DFT results

optB88-vdW//rev-vdW-DF2 predicts that the reaction Rh(C2H4)2* → Rh(C2H4)* + C2H4* on Al/Rh-terminated RhAl(110) precovered with 5.9 AlCl per nm² (cell cross-section 1.01 nm^2) (remark: the same calculation in rev-vdW-DF2 missed its lab check on clean surfaces' barriers; the barrier may be too high, as the path starts above the reactants' lowest state; the layer rearranges into a higher form than its reference, and a lower one may exist; the barrier may be too low, as DFT didn't follow the whole path) has a forward activation barrier from the adsorbed reactant of 2.62 eV and a transition-state energy relative to that on the clean surface, both referenced to the gas phase of 1.13 eV.
PBE0-D3(BJ)/SMD//B3LYP-D4 gives Si-Si scission by F⁻(aq) (Si model cluster: SiF3-SiH(SiH3)2) (3 extra explicit H2O, [etchant] = 1 M, associative pathway) (remark: this method missed its lab check; no saddle was found, so a constrained structure stands in for it) a ΔG_TS1 relative to the sum of the isolated reactants (Si–F bond making, T = 25 °C) of 35.4 kJ mol⁻¹.
r²SCAN+rVV10 gives adsorbed GeH4 on a hydroxylated rutile SnO2(110) slab with 4.7 terminal OH and 4.7 bridging OH per square nanometre (associative (non-dissociative) adsorption at 0.78 nm⁻²) a distortion energy of the surface on adsorption of 0.00 eV, an E_def(adsorbate) of 0.00 eV, an E_int between the deformed adsorbate and surface of -0.24 eV, an E_ads,nl (nonlocal dispersion part of the adsorption energy) of -0.17 eV, a ΔE_ZPE on adsorption of 0.03 eV and a harmonic wavenumber of the highest-frequency adsorbate mode of 2172 1/cm.
r²SCAN+rVV10//rev-vdW-DF2 predicts that the reaction Rh(cod)(Cp)* → Rh(cyclo[CCH2CH2CHCHCH2CH2CH])(Cp)* + H* on Rh(211) precovered with 7.9 NH per nm² (1.78 nm² cell, cod: 1,5-cyclooctadiene) (remark: the same calculation in rev-vdW-DF2 missed its lab check on clean surfaces' barriers; the slab's lower magnetic state isn't used) has a forward activation barrier from the adsorbed reactant of 1.31 eV and a transition-state energy relative to the gas-phase reactant of 0.02 eV.
RPBE + harmonic transition-state theory on rescaled rev-vdW-DF2 geometries and vibrations gives inward diffusion of C at the Al-terminated Al3Ta(110) surface (1.4 C atoms/nm², from its most stable site on the surface to that up to 2.15 Å deep) (remark: not checked against measurements) a log₁₀ k (T = 200 °C, k in s⁻¹) of 0.5, a log₁₀ k (T = 300 °C, k in s⁻¹) of 2.7 and a log₁₀ k (T = 400 °C, k in s⁻¹) of 4.2.
r2SCAN predicts that the Ge–O complex (Ge_Y–O_i) in cubic Y2O3 [No. 206] (C1-symmetric defect with net charge +2) has an oxygen–oxygen bond distance in the defect centre of 1.434 Å and a total spin moment m_spin of 1 μB.
ωB97M-V/SMD//B3LYP-D4 predicts that intermediate II of the aqueous-phase hydrolysis of Si–N in SiF3–N(SiH3)2 (silicon nitride cluster) (4 further explicit waters, in pure water, associative path; at this point: adduct) has a Wiberg bond order (WBO) of the silicon–nitrogen bond to the leaving group of 0.73, an intrinsic atomic orbital partial charge on the central silicon atom of 1.94 e, a charge of the departing N atom in the intrinsic atomic orbital basis of -1.33 e and a Si–O Wiberg index for the newly created bond of 0.69.
LAK on r²SCAN geometries gives an In atom (bonded to 5 O; 3.95 Å from the defect) (the higher in coupling of 2 such) at an O vacancy (charge +2; the missing O was bonded to 4 In; nearest metals In at 2.1 Å, In at 2.4 Å, In at 2.4 Å, In at 2.7 Å and In at 3.6 Å) in amorphous oxide with a metal composition of In:Ga:Zn = 10:1:1 (remark: such values missed their lab check, which had only other elements; a learned potential made the glass) a C_Q (e²qQ/h) of ¹¹⁵In of 189 MHz.
LAK on r²SCAN geometries predicts that an O atom (neighbours Ga at 1.85 Å (which has 3 O), Zn at 2.00 Å (4 O), Zn at 2.03 Å (4 O), In at 2.34 Å (6 O); 2.34 Å from the defect) at an O vacancy with one H 3.3 Å away (charge 0; as H on metal; the missing O was bonded to 1 Ga and 3 Zn; the metals nearest to the vacant site are Ga at 1.7 Å, In at 1.9 Å, Zn at 2.2 Å, Ga at 3.3 Å and In at 3.8 Å) in amorphous oxide with a metal composition of In:Ga:Zn = 3:2:1 (remark: not checked against measurements; a learned potential made the glass; this form is never the stable one in HSE06) has an oxygen-17 isotropic hyperfine coupling (HFC) of -52.9 MHz, a ¹⁷O hyperfine principal value (smallest in magnitude) of -37.1 MHz, a ¹⁷O hyperfine coupling A_yy (intermediate-magnitude principal value) of -37.6 MHz and a principal ¹⁷O hyperfine coupling constant of largest magnitude of -84.0 MHz.
ωB97X-D3(BJ) gives the gas-phase formation of AlH(CH3)Cl and GeH3CH3 from Al(CH3)2Cl and GeH4 via ligand exchange a distance between the Al and C atoms of the reacting bond in the first reactant of 1.94 Å, a Mayer bond order of the reacting Al-C bond in the first reactant of 1.10, an Al Hirshfeld charge (first reactant) of 0.58 e, a reacting Ge-H bond distance in reactant 2 of 1.53 Å, a Ge–H Mayer bond order in the second reactant (reacting bond) of 0.96 and a Hirshfeld charge of the germanium atom in the second reactant of 0.24 e.
one-shot HSE06 on r²SCAN+rVV10 orbitals and geometries predicts that an unsupported 6-cation-layer slab model of the rutile (P42/mnm) TiO2 (110) surface (2×1 lateral cell (38 Å²), no adsorbates, 2 substitutional Y at Ti sites and 1 V_O, dopants in the subsurface cation layer) (remark: not checked against measurements) has a solution energy (taking up bixbyite Y2O3 and giving off rutile TiO2) of 0.448 eV per Y.
r2SCAN predicts that interstitial C in TiN [Fm-3m] (most stable site, C takes a site of N and pushes that atom out, C next to 1 N, host N displaced off the lattice sites) (remark: rough, from a coarse k-mesh) has a trace of the relaxation volume tensor of 12.0 Å³.
r²SCAN+rVV10//rev-vdW-DF2 gives Al(CH3)2Cp adsorbed on Al-terminated NiAl(100) (remark: the same calculation in rev-vdW-DF2 missed its lab check on binding energies; an adsorbate's ring lies on the surface, and has nearly left its metal) a Gibbs adsorption energy within the harmonic approximation at 200 °C and 10 Pa of -1.28 eV, a Gibbs adsorption energy within the harmonic approximation at 300 °C and 10 Pa of -0.95 eV and a Gibbs adsorption energy within the harmonic approximation at 400 °C and 10 Pa of -0.63 eV.
r²SCAN+rVV10 predicts that the reaction O-H* + Ti(OMe)4 → O-Ti(OMe)3* + MeOH (first ligand exchange) on (101) face of α-cristobalite (SiO2) bearing 4.9 single silanols (≡Si–OH) per square nanometre (slab area 1.63 nm² per cell) (remark: charges from the smooth valence density) has a q_Bader(reacting H) at the TS of 0.64 e and a q_Bader(reacting Ti) at the TS of 2.27 e.
r²SCAN ΔSCF on r²SCAN+rVV10 geometries gives a C atom (in CH3AlCl; bonded to 3 H and Al) of reacted AlMe2Cl (split into CH3AlBrCl (with Br from the slab, with no bond to the surface) and CH3 (on Si)) on (2×1)-reconstructed Si(100) surface with each dimer atom capped by one Br (adsorption density 0.85 nm⁻²) (remark: not checked against measurements; other products may be lower) a ΔBE(C 1s) vs. C bonded to 3 H and Al in AlMe2Cl(g) of -1.53 eV, a ΔE_i of the C 1s level w.r.t. C bonded to 3 H and Al in gaseous AlMe2Cl of -0.13 eV and a ΔBE_final(C 1s) vs. gas-phase AlMe2Cl, C with 3 H and Al neighbours of -1.40 eV.
RPBE gives Zr diffusion along the coincidence interface of Ru(0001) with Ti-terminated TiN(111) (16:13 heterointerface supercell, azimuthal angle 13.9°, misfit strain of 0.3% and 0.3% accommodated in TiN) (remark: the same calculation in r2SCAN missed its lab check; an idealized interface) an energy penalty for substitutional occupancy by Zr relative to its most stable state there of 0.00 eV and an energy of the Zr_Ru–v_Ru pair above the most favourable Zr configuration there of 1.20 eV.
RPBE ΔSCF on r²SCAN+rVV10 geometries predicts that a surface Ir atom (bonded to 9 Ir, and to Ga of the adsorbate; level with the adsorbate-free surface's top heavy atom; one of 3 alike) beside reacted GaEt3 (split into C2H5Ga (on Ir) and 2 × C2H5 (on Ir)) on Ir(111) (clean surface) (adsorption density 0.98 nm⁻²) (remark: its lab check passed, but had no case like this; other products may be lower) has a binding energy of the Ir 4f7/2 photoemission line (zero at the Fermi level, calibrated using one measured line) of 60.30 eV and a XPS chemical shift of Ir 4f7/2 from the substrate component of -0.51 eV.
LAK on r²SCAN geometries gives a Zn atom (bonded to 4 O; 3.76 Å from the defect) at an O vacancy (charge 0; the missing O was bonded to 2 Ga and 1 Zn; nearest metals Ga at 1.7 Å, Ga at 1.7 Å, Zn at 2.8 Å, Ga at 3.2 Å and Ga at 3.3 Å) in amorphous In-Ga-Zn oxide (In:Ga:Zn = 1:3:2) (remark: such values missed their lab check; a learned potential made the glass) a QCC C_Q for Zn-67 of -21.2 MHz.
HSE06 predicts that the Fe–Zn complex (Fe_Ga–Zn_Ga) in beta-Ga2O3 [No. 12] (charge +2, spin 3, on the Ga site with 4 O at a mean 1.84 Å and the Ga site with 6 O at a mean 2.00 Å, about C1 symmetry, nucleus: O with 2 Ga at 1.82 to 1.96 Å and 1 Fe at 1.98 Å, 1.98 Å from the atom with the most spin) (remark: the ground state is unsure) has a net p-electron spin within the atom's projector augmented-wave sphere of 0.135 electrons.
r2SCAN gives AlAs (F-43m) with Cd on 6.25% of the Al sites (1.4×10²¹ cm⁻³) (periodic array of neutral dopants, at the undoped r2SCAN lattice, no spin-orbit coupling) (remark: the same calculation in HSE06 missed its lab check) a calculated change in the gap between the host-like VBM and CBM on doping of -0.093 eV.
r2SCAN predicts that Se incorporated on the N sublattice (Se_N) in yttrium aluminum nitride (YAl3N4) [No. 8] (ordered-alloy cell, site 2a, Al coordination number 4, mean interatomic distance to these Al atoms 2.02 Å) has a net atomic charge of Se from Bader analysis, defect charge state +1 of -1.63 e.
r2SCAN gives V_O near the a-ZrO2/a-Al2O3 interface (5.2 Å from interface 1 in a-Al2O3, coordinated by 3 Al, E_F at the a-ZrO2 VBM, chemical potential referenced to O2 molecules) (remark: one site in one model; a nearby site is lower; a lower state of another sort isn't counted; a lower structure may be missing; not checked against measurements) a defect formation energy E_f for q = +2 of 3.21 eV.
r²SCAN+rVV10 gives an N(Ga)2(Al) dangling-bond defect near the interfaces of Si3N4 with the polar faces of Al0.25Ga0.75N (0.9 Å into the Al0.25Ga0.75N from interface 2, the N face, (000-1), of Al0.25Ga0.75N against Si3N4, total charge 0, reaction: N-H + H′2 → N-H′ + HH′) (remark: one path at one site in one model; not checked against measurements) an E_TS − E_IS of 2.09 eV, a reverse barrier of 2.09 eV and a ΔE = E_final − E_initial of 0.00 eV.
r²SCAN on r²SCAN+rVV10 geometries predicts that the reaction Si-O + HCl → Si-Cl + H-O of one molecule with one Si-O bond in amorphous Zn2SiO4 (at one 1.66 Å bond picked for a low transition state and for a low product, with the attacked Si bonded to 4 O, and the leaving O to 1 Si and 2 Zn at angles of 125° and 130° to the bond) (remark: the same calculation in r2SCAN+rVV10 missed its lab check on reaction energies; a learned potential made the glass; other bonds change too; the search is unsure in glasses with a metal; the molecule splits at another bond first) has a ΔE_rxn (vs. free molecule + empty glass, negative = favourable) of -0.09 eV.
r2SCAN gives dissolved Ta in titanium silicide (TiSi2) [No. 63] (chemical potentials bounded by the elemental phases or spontaneous vacancy formation, competing compounds not considered) (remark: this method missed its lab check; this route is in doubt) a Q (V_Ti mechanism, equilibrium, Ti-rich, from the most stable site) of 8.07 eV and a Si-rich equilibrium activation enthalpy of diffusion via V_Ti, with its most stable site as the zero of energy of 6.62 eV.
r2SCAN gives a V_N–O pair near the Si3N4/GaN heterointerface on the polar faces (Si3N4/GaN interface #2 (N-polar, (000-1)), 1.4 Å on the amorphous Si3N4 side) (remark: one site in one model; one charge is only metastable; the same calculation in HSE06 missed its lab check) an E_t − E_v (+1/0), GaN of 3.00 eV.
rev-vdW-DF2 gives the decomposition of surface-bound SiH4 to surface-bound SiH3 and H on Si-terminated IrSi(011) (b < a < c) bearing an Si precoverage of 7.6 per nm² (cell cross-section 1.57 nm^2) a Si-H bond length in the transition state (breaking bond) of 1.67 Å, a magnitude of the TS imaginary frequency with the slab atoms held fixed of 192 1/cm, a Bader charge on the adsorbate in the transition state (net) of -0.20 e and a ZPE correction to the forward barrier of -0.05 eV.
RPBE on r²SCAN geometries predicts that dissolved Zn in cobalt silicide (CoSi2) [No. 225] (chemical potentials bounded by the elemental phases or spontaneous vacancy formation, competing compounds not considered) (remark: not checked against measurements) has an activation energy for interstitial diffusion at equilibrium under Co-rich conditions, referenced to the most stable site of 3.53 eV and an activation energy for interstitial diffusion at equilibrium under Si-rich conditions, referenced to the most stable site of 3.19 eV.
HSE06 on r²SCAN geometries gives an In atom (bonded to 5 O; to 4 O without the defect; 2.66 Å from the defect) at interstitial H (charge +1; as a hydroxyl; nearest metals Zn at 2.2 Å, In at 2.6 Å, In at 2.7 Å, In at 2.7 Å and In at 2.9 Å) in amorphous InZnO_x (In/Zn = 1/1) (remark: such values missed their lab check, which had only other elements; a learned potential made the glass) a C_Q (e²qQ/h) of ¹¹⁵In of -360 MHz.
r²SCAN+rVV10 gives the reaction N-Zr(NH2)2(NMe2)* + NH3 → N-Zr(NH2)3* + HNMe2 (co-reactant's ligand exchange; following N-H* + Zr(NMe2)4 → N-Zr(NMe2)3* + HNMe2 and then N-Zr(NMe2)3* + NH3 → N-Zr(NH2)(NMe2)2* + HNMe2 and then N-Zr(NH2)(NMe2)2* + NH3 → N-Zr(NH2)2(NMe2)* + HNMe2; the grafted Zr is bonded to one N, one NH and one NH2 of the surface) on NH2/NH-terminated β-Si3N4(0001) (6.0 and 6.0 nm⁻², respectively) (slab area 1.50 nm² per cell) a slab HOMO energy vs. vacuum after reaction (any gas-phase product removed) of -4.76 eV, a position of the reacted slab's lowest empty electronic state relative to E_vac after release of any product gas of -0.89 eV and a difference in surface-normal dipole per cell, reacted surface without any gaseous product minus the step's starting surface (positive towards the vacuum) of 0.02 e Å.
HISS gives H interstitial close to the Si(001)/SiO2 interface (on the a-SiO2 side, 0.4 Å from interface 1, bonds: 1 O at charge +1, 1 Si at charge -1) (remark: one site in one model; shallow levels aren't counted) an equilibrium charge state at E_F = E_VBM of Si of 1 e and an equilibrium charge state at E_F = E_C in Si of -1 e.
DD-RSH-CAM predicts that Cr at an interstitial site (Cr_i) in hafnium zirconium oxide (HfZrO4) [No. 4] (alloy with an ordered atomic arrangement) (remark: a lower state may be missing; less sure for a partly filled d or f shell; this method missed its lab check) has a (+1/0) defect level above the top of the valence band of 5.42 eV and a (+1/0) defect level below the bottom of the conduction band of 1.30 eV.